r²SCAN+rVV10 predicts that GaP3N6 [P43212] has a net spin moment of 0.00 μB per atom.

r²SCAN predicts that Li2Fe2Ru2O9 [Pbcn] has a mean atomic volume of 9.9 Å^3/atom.

r²SCAN predicts that the (110) surface of HfTi6Mn8Al [Pm-3m] has a γ_surf of 1.71 J/m².

r²SCAN+U+rVV10 predicts that BiMnF6 [P21/m] has a density of 6.04 g cm⁻³ and an energy above the lowest-energy combination of other phases of 33 meV per atom.

HSE06 fit to orders gives AlMo5O9 [P-3] (transition: Néel) a mean-field T_N from exchange constants fitted to magnetic orderings in HSE06 of 2447 K, a Curie-Weiss temperature from HSE06 energy mapping of -2859 K, a magnon bandwidth W from a fit to HSE06 energies of magnetic configurations of 434 meV and a magnon speed from a fit to HSE06 energies of magnetic configurations of 115.8 km s⁻¹.

r²SCAN, of the electrons alone, at long wavelengths predicts that Na4InO2F3 [R-3m] has a real part of the refractive index of 1.574 and a birefringence magnitude of 0.152.

r²SCAN gives CaCuBi [P63/mmc] an E_form of -0.57 eV atom⁻¹.

r²SCAN gives PrH3 [Pnnm] (remark: 4f moments left out) a net spin moment of 0.00 μB per atom.